Crystal	Space group	System	Theory	Remark	Surface energy σ [J m⁻²]
Ru4Ir5	I4/mmm	(110) surface, 11.4 Å film	PET-OMAD-S (machine-learned potential)	-	3.36
La₂AgIn₃(112̄0) surface	P3m1	7.3 Å film	r2SCAN	doubtful: the cells may differ in a second way, such as a distortion that only some of them made, so their differences needn't come from the stated change	1.01
BeZn2Se2Te	P3m1	(11-20) surface, 9.9 Å film	HSE06	-	0.37
CaMgAuIn(110) surface	Cmc2₁	8.2 Å film	TM	doubtful: it includes the strain energy of another functional's geometry	1.16
Zr₈Au(100) surface	I4/mmm	19.1 Å film	r2SCAN+SOC	doubtful: it includes the strain energy of another functional's geometry	1.79
ordered In₀.₅Al₀.₅P₀.₂₅As₀.₇₅(112̄0) surface	P3m1	10.3 Å film	r2SCAN	-	0.56
LaInOSe2	P4/nmm	(101) surface, 7.8 Å film	HSE06	-	0.41
In₃Se₂S₂(001) surface	C2/m	6.6 Å film	PBEsol	-	0.29
InAl₂P₂As(010) surface	Cm	6.0 Å film	PET-OMat-S (machine-learned potential)	-	0.75
YTi2Co3	P4/mmm	(110) surface, 8.4 Å film	MACE-MPA-0 (machine-learned potential)	-	1.31
La₃ZnN(112̄0) surface	R3̄c	10.6 Å film	PBEsol	-	1.02
Ag₂ClF₂(001) surface	Fddd	9.5 Å film	HSE06	doubtful: it includes the strain energy of another functional's geometry	0.08
CoNiCu2	R-3m	(11-20) surface, 3.7 Å film	r2SCAN	doubtful: it includes the strain energy of another functional's geometry	2.16
V4NiGa	Cmmm	(010) surface, 12.4 Å film	r2SCAN	-	3.51
TlGaO2	Ima2	(010) surface, 12.0 Å film	LDA	doubtful: it includes the strain energy of another functional's geometry	1.03
ScInO(112̄0) surface	R3̄m	10.3 Å film	LDA	doubtful: it includes the strain energy of another functional's geometry	1.05